cubic LaN(100) on rhombohedral NaN3(01-12) / r²SCAN+rVV10 with HSE06 band edges / valence offset (film less substrate): 2.88 eV / conduction offset (film less substrate): -1.72 eV
hexagonal Zr5Ge3(10-10)/cubic CdTe(110) interface / r²SCAN+rVV10 / shortest distance across: 2.82 Å / interface dipole: -0.716 eV